{"formula": "CePmO2Te", "sg": "I4mm", "xc": "DFT-r2SCAN", "remark": "4f levels left out", "convex hull distance ΔE_hull [meV per atom]": 0.0, "mass density [g cm⁻³]": 6.96, "M_tot (excl. Pm 4f) [μB per formula unit]": 1, "formation enthalpy with spin-orbit coupling [eV per atom]": -3.195}